## ScNbGa2, thin film exposing the (110) face, ~8 Å thick, outermost Nb replaced by Ti
WC results
density of states within about 0.2 eV of the Fermi level: 0.928 states/eV per atom

## rhombohedral BaNb2V2O11 [R-3m, #166], neutral Li interstitial, 32 atoms per supercell
DFT (PBE) results
largest shift of a host atom: 0.104 Å

## hexagonal NbSiC2 [P6_3mc, #186], neutral O interstitial, 32-atom simulation cell, with respect to the elemental phases
BLYP results
remark: doubtful: it includes the strain energy of another functional's geometry
defect formation energy: -1.20 eV

## trigonal CdMnTe2 (11-20) surface [P-3m1, #164], d_slab = 8.3 Å
revPBE results
largest spin moment on one atom: 4.597 μB

## NiPO3 [C2/m], neutral Ni-on-P antisite, 30-atom cell
DFT-LDA results
remark: not the ground state; doubtful: the moment doesn't fit the electron count, so bands are partly filled on this k-mesh
net spin moment of the cell: 10.13 μB
largest spin moment on one atom: 1.306 μB

## niobium(IV) carbide, thin film exposing the (001) face, ≈11-Å-thick layer
DFT (PBE) results
lattice constant a: 3.170 Å
mean distance to the nearest neighbour: 2.179 Å
height between the outermost atoms: 9.041 Å

## tetragonal Ba2F2BrCl [P4mm, #99], neutral H interstitial, 24 atoms per supercell
r2SCAN meta-GGA results
net spin moment of the cell: 1 μB
largest spin moment on one atom: 0.341 μB

## WC-type molybdenum monophosphide (11-20) surface, d_slab = 8.0 Å
DFT (PBEsol) results
work function: 4.60 eV